Crystal  Space group  Case  Theory  Mean atomic volume [Å^3/atom]
Zr2HfCo6Si6  C2/m  [100] axis strained uniaxially by -0.75%  LDA  13